Calculated properties

At the PBEsol + SOC level, ScTe [P63/mmc] shows a plasma frequency ω_p of 2.2 eV, a root-mean-square Fermi velocity of 0.28 ×10⁶ m/s, an electron–phonon coupling-weighted log-average phonon energy ħω_log of 13 meV, a λ-weighted rms phonon frequency √⟨ω²⟩ of 18 meV, a λ⟨(ħω)²⟩ of 89 meV² and a phonon energy at which the cumulative electron-phonon coupling λ(ω) reaches half its total of 14 meV.
At the r²SCAN level, Bi₂AuPd [P-3m1, trigonal] shows an ω_p (E ∥ a) of 6.8 eV and a plasma energy along the c axis of 5.3 eV.
According to r²SCAN, AlZn₂CaSi [Imm2, orthorhombic] has a plasma frequency ω_p of 4.8 eV, a root-mean-square Fermi velocity of 0.88 ×10⁶ m/s, an electron–phonon coupling-weighted log-average phonon energy ħω_log of 20 meV, a λ-weighted rms phonon frequency √⟨ω²⟩ of 25 meV, a λ⟨(ħω)²⟩ of 170 meV² and a phonon energy at which the cumulative electron-phonon coupling λ(ω) reaches half its total of 20 meV.
According to r²SCAN, Ni₁₂YB₆ [R-3m, rhombohedral] has an ω_p (E ∥ a) of 3.2 eV and a plasma energy along the c axis of 3.6 eV.
At the r²SCAN level, Al₂LaGe₂ [P-3m1, trigonal] shows an ω_p (E ∥ a) of 5.2 eV and a plasma energy along the c axis of 1.9 eV.
According to r²SCAN, AlRh₄Mg₂Ge [P4/mmm, tetragonal] has an ω_p (E ∥ a) of 4.8 eV and a plasma energy along the c axis of 4.5 eV.
At the r²SCAN level, GaPtTh [P-62m, hexagonal] shows a plasma frequency ω_p of 2.9 eV, a root-mean-square Fermi velocity of 0.41 ×10⁶ m/s, a sum of the spin-up and spin-down DOS at the Fermi energy of 0.39 per eV per atom, an electron-phonon interaction constant λ_el-ph of 0.34, a transport EPC parameter of 0.35 and a phonon energy ħω where cumulative λ_tr(ω) reaches λ_tr/2 of 10 meV.
According to GGA-PBEsol, brezinaite (Cr3S4) [C2/m] has a ħω_p for each spin channel of 1.3 eV, a Fermi-level DOS for each spin direction of 0.43 per eV per atom, an electron-phonon coupling strength for carriers of either spin of 0.66 and an electron–phonon transport coupling constant λ_tr for carriers of either spin of 0.64.
According to PBEsol + SOC, Y2CuAuAl6 [P4mm] has a plasma frequency ω_p of 4.0 eV, a root-mean-square Fermi velocity of 0.66 ×10⁶ m/s, an electron–phonon coupling-weighted log-average phonon energy ħω_log of 15 meV, a λ-weighted rms phonon frequency √⟨ω²⟩ of 22 meV, a λ⟨(ħω)²⟩ of 120 meV² and a phonon energy at which the cumulative electron-phonon coupling λ(ω) reaches half its total of 14 meV.
According to r²SCAN, LuB2C2 [P4/mbm] has a plasma frequency ω_p of 5.3 eV, a root-mean-square Fermi velocity of 0.81 ×10⁶ m/s, an electron–phonon coupling-weighted log-average phonon energy ħω_log of 34 meV, a λ-weighted rms phonon frequency √⟨ω²⟩ of 51 meV, a λ⟨(ħω)²⟩ of 1500 meV² and a phonon energy at which the cumulative electron-phonon coupling λ(ω) reaches half its total of 32 meV.
At the r²SCAN level, Sc6Rh7Al16 [Fm-3m] shows a plasma frequency ω_p of 2.2 eV, a root-mean-square Fermi velocity of 0.28 ×10⁶ m/s, a sum of the spin-up and spin-down DOS at the Fermi energy of 0.36 per eV per atom, an electron-phonon interaction constant λ_el-ph of 0.39, a transport EPC parameter of 0.39 and a phonon energy ħω where cumulative λ_tr(ω) reaches λ_tr/2 of 15 meV.
According to PBEsol + SOC, Au₂Th [P6/mmm, hexagonal] has a plasma frequency ω_p of 4.5 eV, a root-mean-square Fermi velocity of 0.57 ×10⁶ m/s, a sum of the spin-up and spin-down DOS at the Fermi energy of 0.51 per eV per atom, an electron-phonon interaction constant λ_el-ph of 0.37, a transport EPC parameter of 0.37 and a phonon energy ħω where cumulative λ_tr(ω) reaches λ_tr/2 of 9.3 meV.